the reaction SiF3I* → SiF2I* + F* on Si-terminated NbSi2(10-12) by r2SCAN+rVV10//rev-vdW-DF2 (remark: not checked against measurements) -> ΔE of reaction with adsorbates at infinite separation -0.67 eV
GaN(10-10), with one OH on each top Ga and one H on each top N, etch step *Ga + *OH + HCl(g) → *Ga-Cl + H2O(g) (HCl turning OH into H2O), 0.99 nm² cell by HSE06-D3(BJ)//r2SCAN+rVV10 (remark: not checked against measurements) -> relative energy of the separated products (separated reactants = 0) -0.67 eV, adsorbed product complex energy with respect to the isolated reactants -1.25 eV, energy required to desorb the volatile reaction product 0.58 eV
the reaction Al(CH3)2Cl2* + RhCl2* → Al(CH3)Cl2* + Rh(CH3)Cl2* on Al/Rh-terminated RhAl(110) by rev-vdW-DF2 (remark: this method puts whole depositions too far uphill) -> ΔE of reaction with adsorbates at infinite separation -0.23 eV
dissociation step TiI(a) → Ti(a) + I(a) on the C49-TiSi2(021) slab terminated by Si (bulk cell a < c < b) by optB88-vdW//rev-vdW-DF2 (remark: this method puts whole depositions too far uphill) -> ΔE of reaction with adsorbates at infinite separation 0.58 eV